Task: estimate the HSE06 on r²SCAN geometries result for an O atom (bonded to 2 In and 2 Zn; 3.85 Å from the defect) at an O vacancy (charge 0; the missing O was bonded to 2 In and 2 Ga; nearest metals Ga at 1.5 Å, Ga at 1.9 Å, In at 2.4 Å, In at 2.5 Å and Zn at 3.5 Å) in a-In–Ga–Zn–O with cation ratio In:Ga:Zn = 4:2:3 (remark: such values missed their lab check; a learned potential made the glass; it may ionize in a larger cell).
Answer: ¹⁷O QCC (C_Q) -2.09 MHz